compound; symmetry; system; functional; remark; smallest-magnitude principal component of the carbon-13 HFC tensor [MHz]; principal ¹³C hyperfine coupling constant of intermediate magnitude [MHz]; ¹³C hyperfine tensor eigenvalue with the largest absolute value [MHz]; part of the ¹³C hyperfine constant a_iso due to core-electron spin polarization [MHz]
4H-SiC; P63mc; Pt on Si's site, 4H polytype, charge +1, spin 1/2, on the hexagonal site of Si, about Cs symmetry, nucleus: C with 3 Si at 1.88 to 1.91 Å and 1 Pt at 2.01 Å, 2.01 Å from the atom with the most spin, mean of 2 alike; HSE06; -; -3.57; -4.83; 20.0; -7.62
carbon (C); Fd-3m; Be–Al complex (Be_C–Al_C), charge +1, spin 1, about C3v symmetry, nucleus: C with 3 C at 1.50 to 1.52 Å and 1 Al at 1.96 Å, with the most spin, mean of 3 alike; HSE06; -; 17.1; 17.8; 74.8; -22.1
wurtzite aluminum nitride; P63mc; Zr–C complex (Zr_Al–C_N), charge -1, spin 1/2, about Cs symmetry, nucleus: C with 3 Al at 1.89 to 1.91 Å and 1 Zr at 2.14 Å, part of the defect, 2.14 Å from the atom with the most spin; HSE06; rough, as it's sensitive to the k-mesh; -4.75; -8.71; -10.5; -0.20